{"formula": "doubly ordered perovskite NaHoNiWO6", "xc": "r²SCAN+U", "Na RMS displacement per axis at 298 K [angstrom]": 0.110, "Ho RMS displacement per axis at 298 K [angstrom]": 0.066, "Ni RMS displacement per axis at 298 K [angstrom]": 0.065, "W RMS displacement per axis at 298 K [angstrom]": 0.056, "O RMS displacement per axis at 298 K [angstrom]": 0.078}
{"formula": "Ca2PtO4", "sg": "Pbam", "xc": "r²SCAN", "Ca RMS displacement per axis at 298 K [angstrom]": 0.077, "Pt RMS displacement per axis at 298 K [angstrom]": 0.054, "O RMS displacement per axis at 298 K [angstrom]": 0.075}
{"formula": "MnGaAlSe4", "sg": "I-4", "xc": "r²SCAN+rVV10", "Mn RMS displacement per axis at 298 K [angstrom]": 0.117, "Ga RMS displacement per axis at 298 K [angstrom]": 0.103, "Al RMS displacement per axis at 298 K [angstrom]": 0.106, "Se RMS displacement per axis at 298 K [angstrom]": 0.106}
{"formula": "Ag2CdGeS4", "sg": "I-42m", "xc": "r²SCAN", "Ag RMS displacement per axis at 298 K [angstrom]": 0.195, "Cd RMS displacement per axis at 298 K [angstrom]": 0.142, "Ge RMS displacement per axis at 298 K [angstrom]": 0.103, "S RMS displacement per axis at 298 K [angstrom]": 0.130}